Computed values

DFT-HSE06 predicts that Y3SiC (space group Pm-3m, no. 221) has a DOS near EF (about ±0.2 eV) of 0.350 states/eV per atom.

DFT-HSE06 predicts that Rb2LaReN4 (space group I-4, no. 82) has a computed minimum direct energy gap of 2.958 eV.

DFT-r2SCAN gives La5Nb2O12 (space group C2/m, no. 12) (ε_[100] = +2.25%, uniaxial) a lattice parameter a of 13.27 Å, a b lattice parameter of 6.060 Å, a lattice constant c of 7.791 Å, a ρ of 5.976 g cm⁻³, a mean NN distance of 2.207 Å and a shortest center-to-vertex distance in the La coordination polyhedron of 2.416 Å.

mBEEF gives GdGaO3 (space group Pm-3m) an E_form of -2.69 eV per atom.